First-principles data

HSE06@PBE gives HgCd2S3 in I-4m2 (+2% biaxial strain in the (001) plane, other dimensions held) (remark: doubtful: the k-mesh, or the interpolation on it, may be too coarse) a calculated smallest direct gap of 1.244 eV.